Calculations on a two-dimensional crystal of Pt3S2Te3Se with PBEsol yield a mixing energy relative to isostructural Pt3S2Se4 and Pt3S2Te4 sheets of 8.078 meV atom⁻¹.